Relaxed structures from a DFT study of the reaction O-Zr(NMe2)3* + O → O-Zr(NMe2)2(NMeCH2)* + OH (hydrogen abstraction by a radical; following O-H* + Zr(NMe2)4 → O-Zr(NMe2)3* + HNMe2; the grafted Zr is bonded to two O of the surface) on hydroxylated monoclinic ZrO2(-111), with 4.5 bridging OH per nm²

They can include metastable forms, forms that only their symmetry keeps from distorting, and reference structures, such as a clean host or a free molecule. Many lattices were held, and may come from another functional. Learned potentials proposed many of the starting structures, and made any amorphous part.

A slab (6 C, 28 H, 3 N, 78 O and 37 Zr atoms, net moment 1 μB), relaxed in r2SCAN+rVV10 with the first 45 atoms held:
152
Lattice="11.9703 0 0 -4.9808 11.1149 0 0 0 27.5" pbc="T T F"
H 0.136 2.003 6.001
H 6.455 5.707 6.001
H 0.808 9.414 6
H 7.439 2.711 6.131
H 1.79 6.416 6.131
H -3.862 10.115 6.135
O -0.314 2.757 6.399
O 6.005 6.461 6.4
O 0.357 10.167 6.4
O 7.946 3.331 6.665
O 2.297 7.037 6.664
O -3.355 10.739 6.665
O 10.665 0.424 7.316
O 5.014 4.129 7.315
O -0.636 7.834 7.316
O 4.149 0.677 7.63
O 8.146 0.699 7.563
Zr 9.684 2.355 7.648
O -1.501 4.382 7.631
O 2.496 4.404 7.561
Zr 4.033 6.059 7.648
O -3.155 8.109 7.562
O 4.819 8.087 7.63
Zr -1.617 9.764 7.647
Zr 3.741 2.632 8.046
Zr -1.91 6.337 8.046
Zr 4.411 10.042 8.046
Zr 6.226 0.108 8.101
Zr 0.575 3.813 8.1
Zr 6.894 7.518 8.101
O 1.751 2.014 8.175
O 8.07 5.719 8.178
O 2.42 9.424 8.178
Zr 0.501 0.4 8.405
Zr 6.821 4.106 8.405
Zr 1.17 7.811 8.405
O 5.89 2.14 8.743
O 0.24 5.845 8.743
O 6.559 9.55 8.743
O -0.659 2.231 9.026
O 5.661 5.936 9.027
O 0.01 9.641 9.027
O 8.57 3.07 9.241
O 2.919 6.775 9.241
O -2.731 10.48 9.241
O 3.786 2.988 9.995
O -1.849 6.721 9.999
O 4.464 10.418 9.979
O 6.67 0.198 10.307
O 1.034 3.889 10.341
O 7.36 7.595 10.318
O 0.251 0.314 10.544
O 6.565 4.022 10.545
O 0.913 7.724 10.549
Zr 5.554 2.029 10.84
Zr 6.238 9.434 10.841
Zr -0.108 5.75 10.888
O -1.402 4.167 11.03
O 4.922 7.878 11.039
O 4.244 0.46 11.075
Zr -0.282 2.33 11.167
Zr 6.046 6.044 11.162
Zr 2.971 7.253 11.249
Zr 0.399 9.746 11.171
Zr 8.618 3.559 11.256
Zr -2.683 10.939 11.288
O 9.73 1.741 11.386
O 4.077 5.423 11.389
O -1.548 9.139 11.439
Zr 8.426 0.172 11.562
Zr 2.768 3.858 11.596
Zr -2.839 7.556 11.616
O 1.781 1.831 11.929
O 8.115 5.588 11.894
O 2.46 9.288 11.858
O 7.288 1.993 12.106
O 1.655 5.703 12.13
O -4 9.389 12.093
O 4.553 2.906 12.441
O 5.226 10.385 12.399
O -1.085 6.598 12.496
O -0.246 2.765 13.204
O 6.068 6.429 13.178
O 0.454 10.198 13.21
O 8.96 3.626 13.382
O 3.325 7.367 13.387
O -2.378 10.998 13.551
O 8.09 0.044 13.668
O 2.416 3.739 13.692
O -3.14 7.478 13.738
Zr 7.816 5.479 14.015
Zr 2.201 9.175 13.997
Zr 1.488 1.749 14.058
Zr 7.791 2.088 14.316
Zr 2.103 5.782 14.316
O 0.926 7.588 14.34
Zr 4.591 3.277 14.373
O 6.593 3.882 14.351
O 6.327 8.826 14.445
Zr -3.671 9.414 14.375
Zr 5.217 10.654 14.354
O 0.253 0.139 14.517
Zr -1.047 6.955 14.561
O 9.818 1.518 14.783
Zr -1.367 3.522 14.786
O 4.167 5.205 14.774
Zr 4.951 7.247 14.764
Zr -0.565 11.058 14.814
O 5.848 1.502 14.853
O 0.187 5.176 14.857
O -2.343 5.403 15.04
O 3.318 1.769 15.084
O -1.468 9.067 15.107
O 3.956 9.195 15.158
O 6.75 6.408 15.739
O 1.194 10.007 15.724
O 0.378 2.609 15.784
O 8.665 3.117 16.05
O 3.069 6.842 16.022
H 7.25 7.154 16.122
H 0.875 3.304 16.232
H 1.748 10.608 16.232
H 8.198 3.873 16.427
H 2.661 7.631 16.396
O -3.774 8.963 16.406
H 1.818 0.502 16.991
N -1.045 7.03 16.977
H 0.7 8.222 17.059
Zr -2.03 8.97 17.204
N -1.125 10.986 17.172
H 0.983 6.502 17.352
H 2.926 1.766 17.501
H -1.102 4.977 17.522
H 9.292 5.78 17.455
C 0.279 7.326 17.535
C 2.708 0.696 17.6
C -1.631 5.924 17.729
H 5.465 1.139 17.769
H 0.757 10.519 18.043
C 4.982 0.192 18.059
H 0.233 7.48 18.625
H 2.454 0.49 18.651
H -1.565 6.107 18.811
H 7.771 8.325 18.877
H 4.64 0.3 19.095
N -2.198 8.838 19.34
C -3.551 8.447 19.75
H -0.315 9.287 20.169
H 8.435 7.497 20.299
C -1.337 8.991 20.369
H -4.001 9.211 20.398
H -1.65 8.811 21.393

A slab (6 C, 28 H, 3 N, 78 O and 37 Zr atoms, net moment 1 μB), relaxed in r2SCAN+rVV10 with the first 45 atoms held:
152
Lattice="11.9703 0 0 -4.9808 11.1149 0 0 0 27.5" pbc="T T F"
H 0.136 2.003 6.001
H 6.455 5.707 6.001
H 0.808 9.414 6
H 7.439 2.711 6.131
H 1.79 6.416 6.131
H -3.862 10.115 6.135
O -0.314 2.757 6.399
O 6.005 6.461 6.4
O 0.357 10.167 6.4
O 7.946 3.331 6.665
O 2.297 7.037 6.664
O -3.355 10.739 6.665
O 10.665 0.424 7.316
O 5.014 4.129 7.315
O -0.636 7.834 7.316
O 4.149 0.677 7.63
O 8.146 0.699 7.563
Zr 9.684 2.355 7.648
O -1.501 4.382 7.631
O 2.496 4.404 7.561
Zr 4.033 6.059 7.648
O -3.155 8.109 7.562
O 4.819 8.087 7.63
Zr -1.617 9.764 7.647
Zr 3.741 2.632 8.046
Zr -1.91 6.337 8.046
Zr 4.411 10.042 8.046
Zr 6.226 0.108 8.101
Zr 0.575 3.813 8.1
Zr 6.894 7.518 8.101
O 1.751 2.014 8.175
O 8.07 5.719 8.178
O 2.42 9.424 8.178
Zr 0.501 0.4 8.405
Zr 6.821 4.106 8.405
Zr 1.17 7.811 8.405
O 5.89 2.14 8.743
O 0.24 5.845 8.743
O 6.559 9.55 8.743
O -0.659 2.231 9.026
O 5.661 5.936 9.027
O 0.01 9.641 9.027
O 8.57 3.07 9.241
O 2.919 6.775 9.241
O -2.731 10.48 9.241
O 3.786 2.988 9.995
O -1.848 6.722 9.997
O 4.464 10.42 9.978
O 6.67 0.199 10.308
O 1.034 3.887 10.339
O 7.358 7.594 10.316
O 0.251 0.316 10.543
O 6.565 4.022 10.545
O 0.913 7.724 10.548
Zr 5.554 2.03 10.841
Zr 6.237 9.435 10.841
Zr -0.104 5.748 10.881
O -1.401 4.169 11.031
O 4.922 7.877 11.039
O 4.244 0.46 11.074
Zr -0.282 2.33 11.167
Zr 6.045 6.043 11.164
Zr 2.971 7.252 11.25
Zr 0.399 9.747 11.171
Zr 8.618 3.561 11.256
Zr -2.683 10.938 11.287
O 9.729 1.743 11.385
O 4.078 5.423 11.39
O -1.548 9.138 11.439
Zr 8.427 0.174 11.563
Zr 2.769 3.857 11.597
Zr -2.846 7.559 11.608
O 1.783 1.829 11.93
O 8.113 5.589 11.894
O 2.461 9.288 11.857
O 7.29 1.996 12.107
O 1.655 5.702 12.125
O -4.001 9.39 12.087
O 4.554 2.908 12.44
O 5.228 10.389 12.399
O -1.088 6.6 12.488
O -0.247 2.76 13.203
O 6.069 6.433 13.181
O 0.453 10.202 13.21
O 8.964 3.636 13.385
O 3.326 7.365 13.389
O -2.377 10.993 13.555
O 8.092 0.045 13.666
O 2.417 3.74 13.693
O -3.142 7.477 13.729
Zr 7.816 5.483 14.02
Zr 2.205 9.176 13.994
Zr 1.488 1.746 14.057
Zr 7.789 2.089 14.315
O 6.594 3.884 14.347
Zr 2.097 5.782 14.319
O 0.924 7.593 14.318
Zr 4.591 3.277 14.372
O 6.328 8.823 14.443
Zr -3.665 9.411 14.383
Zr 5.22 10.652 14.355
O 0.255 0.137 14.522
Zr -1.051 6.961 14.527
O 9.818 1.519 14.778
Zr -1.368 3.528 14.781
O 0.175 5.175 14.83
O 4.17 5.208 14.772
Zr 4.947 7.246 14.766
Zr -0.569 11.051 14.819
O 5.846 1.504 14.855
O 3.319 1.766 15.08
O -2.346 5.418 15.064
O -1.464 9.049 15.11
O 3.957 9.191 15.158
O 6.744 6.406 15.744
O 1.207 10.031 15.716
O 0.377 2.615 15.781
O 3.025 6.816 16.028
O 8.663 3.119 16.05
H 7.246 7.144 16.137
H 0.882 3.303 16.23
H 1.761 10.632 16.224
H 8.191 3.874 16.422
H 2.575 7.568 16.43
O -3.763 8.971 16.401
H 0.669 8.37 16.856
H 1.783 0.537 16.955
N -0.943 6.998 16.97
N -1.177 10.981 17.177
Zr -2.038 8.948 17.256
H 2.907 1.777 17.498
H -0.775 4.967 17.515
H -2.425 5.613 17.532
C 0.162 7.639 17.482
C 2.662 0.711 17.582
C -1.386 5.85 17.758
H 5.361 1.14 17.883
H 0.708 10.513 18.034
C 4.909 0.158 18.099
H 0.621 7.294 18.406
H 2.38 0.501 18.625
H -1.287 6.048 18.832
H 7.409 8.884 18.904
H 4.553 0.182 19.138
N -2.49 8.83 19.285
C -3.868 8.852 19.749
H -0.539 8.787 20.072
H 7.864 7.963 20.355
C -1.58 8.796 20.41
H -4.064 9.734 20.381
H -1.739 7.902 21.036
H -1.713 9.671 21.067

A slab (6 C, 28 H, 3 N, 78 O and 37 Zr atoms, net moment 1 μB), relaxed in r2SCAN+rVV10 with the first 45 atoms held:
152
Lattice="11.9703 0 0 -4.9808 11.1149 0 0 0 27.5" pbc="T T F"
H 0.136 2.003 6.001
H 6.455 5.707 6.001
H 0.808 9.414 6
H 7.439 2.711 6.131
H 1.79 6.416 6.131
H -3.862 10.115 6.135
O -0.314 2.757 6.399
O 6.005 6.461 6.4
O 0.357 10.167 6.4
O 7.946 3.331 6.665
O 2.297 7.037 6.664
O -3.355 10.739 6.665
O 10.665 0.424 7.316
O 5.014 4.129 7.315
O -0.636 7.834 7.316
O 4.149 0.677 7.63
O 8.146 0.699 7.563
Zr 9.684 2.355 7.648
O -1.501 4.382 7.631
O 2.496 4.404 7.561
Zr 4.033 6.059 7.648
O -3.155 8.109 7.562
O 4.819 8.087 7.63
Zr -1.617 9.764 7.647
Zr 3.741 2.632 8.046
Zr -1.91 6.337 8.046
Zr 4.411 10.042 8.046
Zr 6.226 0.108 8.101
Zr 0.575 3.813 8.1
Zr 6.894 7.518 8.101
O 1.751 2.014 8.175
O 8.07 5.719 8.178
O 2.42 9.424 8.178
Zr 0.501 0.4 8.405
Zr 6.821 4.106 8.405
Zr 1.17 7.811 8.405
O 5.89 2.14 8.743
O 0.24 5.845 8.743
O 6.559 9.55 8.743
O -0.659 2.231 9.026
O 5.661 5.936 9.027
O 0.01 9.641 9.027
O 8.57 3.07 9.241
O 2.919 6.775 9.241
O -2.731 10.48 9.241
O 3.785 2.988 9.995
O -1.849 6.722 9.999
O 4.463 10.418 9.979
O 6.669 0.198 10.308
O 1.034 3.89 10.341
O 7.36 7.595 10.318
O 0.251 0.314 10.544
O 6.565 4.022 10.545
O 0.913 7.724 10.549
Zr 5.554 2.029 10.841
Zr 6.237 9.435 10.841
Zr -0.107 5.75 10.888
O -1.402 4.168 11.031
O 4.922 7.878 11.041
O 4.244 0.46 11.078
Zr -0.282 2.331 11.167
Zr 6.046 6.044 11.163
Zr 2.972 7.253 11.25
Zr 0.399 9.745 11.17
Zr 8.618 3.559 11.256
Zr -2.683 10.939 11.288
O 9.73 1.741 11.386
O 4.077 5.424 11.39
O -1.548 9.139 11.44
Zr 8.426 0.172 11.563
Zr 2.769 3.859 11.596
Zr -2.839 7.556 11.615
O 1.781 1.831 11.929
O 8.114 5.588 11.894
O 2.461 9.288 11.858
O 7.288 1.993 12.107
O 1.655 5.705 12.13
O -4 9.389 12.092
O 4.554 2.908 12.44
O 5.226 10.386 12.399
O -1.085 6.599 12.495
O -0.246 2.766 13.203
O 6.067 6.428 13.179
O 0.454 10.195 13.209
O 8.96 3.628 13.382
O 3.325 7.368 13.388
O -2.379 10.998 13.55
O 8.09 0.044 13.668
O 2.416 3.741 13.692
O -3.141 7.477 13.736
Zr 7.816 5.48 14.016
Zr 2.201 9.175 13.998
Zr 1.488 1.749 14.057
Zr 7.791 2.088 14.315
Zr 2.103 5.783 14.317
O 0.926 7.588 14.34
Zr 4.591 3.278 14.373
O 6.593 3.883 14.355
O 6.326 8.826 14.442
Zr -3.672 9.413 14.372
Zr 5.217 10.654 14.355
O 0.254 0.139 14.521
Zr -1.046 6.955 14.559
O 9.818 1.518 14.783
Zr -1.368 3.523 14.786
O 4.166 5.206 14.777
Zr 4.951 7.247 14.765
Zr -0.566 11.058 14.809
O 5.848 1.501 14.851
O 0.187 5.177 14.858
O -2.343 5.404 15.041
O 3.319 1.77 15.078
O -1.471 9.067 15.103
O 3.956 9.196 15.159
O 6.751 6.411 15.74
O 1.191 10.007 15.725
O 0.379 2.611 15.782
O 8.666 3.117 16.049
O 3.067 6.843 16.022
H 7.253 7.161 16.116
H 0.874 3.311 16.224
H 1.745 10.611 16.23
H 8.198 3.873 16.425
H 2.658 7.633 16.395
O -3.778 8.951 16.401
H 1.804 0.493 16.961
N -1.043 7.032 16.98
H 0.698 8.231 17.072
Zr -2.033 8.969 17.199
N -1.136 10.988 17.161
H 0.985 6.512 17.369
H 2.903 1.765 17.473
H -1.106 4.976 17.516
H 9.291 5.785 17.458
C 0.276 7.333 17.547
C 2.689 0.695 17.576
H 5.444 1.157 17.748
C -1.631 5.925 17.728
C 4.967 0.21 18.047
H 0.747 10.541 18.04
H 2.429 0.494 18.626
H 0.22 7.489 18.636
H -1.561 6.102 18.811
H 7.803 8.272 18.828
H 4.622 0.326 19.081
N -2.195 8.849 19.335
C -3.537 8.397 19.714
H 8.474 7.433 20.239
H -0.338 9.337 20.2
C -1.362 9.035 20.381
H -4.026 9.127 20.372
H -1.697 8.87 21.4
